Computed values

With HSE06+D3(BJ), we obtain for a 2D slab of ordered PtSe1.8Te0.2 in Cm (1 ML) (remark: doubtful: it includes the strain energy of another functional's geometry) an E_f of -0.25 eV atom⁻¹.

Calculations on CuRh3Zn2 in Cmmm with PET-OMat-S (machine-learned potential) yield an E_f of -0.18 eV atom⁻¹.

With HSE06, we obtain for Cu5Ge in Cmmm (remark: doubtful: it includes the strain energy of another functional's geometry) an E_f of 0.00 eV atom⁻¹.

Calculations on BaIn3Zn in I4mm with SCAN+rVV10 (remark: doubtful: it includes the strain energy of another functional's geometry) yield an E_f of -0.52 eV atom⁻¹.

Calculations on Sr3Pd2Al9 in Immm with PET-OMAD-S (machine-learned potential) yield an E_f of -0.42 eV atom⁻¹.

With HSE06, we obtain for a sheet of WSeTe in Pmmn (1 layer) (remark: doubtful: it includes the strain energy of another functional's geometry) an E_f of -0.36 eV atom⁻¹.

With PBEsol, we obtain for La3Au3AsP2H3 in R3 an E_f of -0.86 eV atom⁻¹.

With HSE06, we obtain for Rb2TiBr6 in Fm-3m an E_f of -1.69 eV atom⁻¹. Experiment gives Rb2TiBr6 (Fm-3m) a formation enthalpy of -1517 kJ/mol.

With MS-B86bl, we obtain for Ag9Cu in P2/m (remark: doubtful: it includes the strain energy of another functional's geometry) an E_f of 0.03 eV atom⁻¹.

With PET-OMat-S (machine-learned potential), we obtain for Ni3Sn2Zr2 in R3m an E_f of -0.56 eV atom⁻¹.

With MACE-MPA-0 (machine-learned potential), we obtain for cobalt sulfoantimonide (CoSbS) in P2_1/c an E_f of -0.39 eV atom⁻¹.

Calculations on AlAs2In2P in I-4m2 with PET-OMAD-S (machine-learned potential) yield an E_f of -0.27 eV atom⁻¹.

Calculations on V2Zn3HgGa2 in Fmmm with HSE06 yield an E_f of -0.04 eV atom⁻¹.

Calculations on a sheet of ZrSn2S2Se4 in Cm (1 layer) with PET-MAD-S 1.6+D3(BJ) (machine-learned potential) yield an E_f of -0.78 eV atom⁻¹.

Calculations on MgZrRhZn in F-43m with r2SCAN-L (remark: doubtful: it includes the strain energy of another functional's geometry) yield an E_f of -0.46 eV atom⁻¹.

Calculations on a 2D slab of Nb3Se2 in I4/mmm (1 ML) with r²SCAN (remark: doubtful: it includes the strain energy of another functional's geometry) yield an E_f of -0.70 eV atom⁻¹.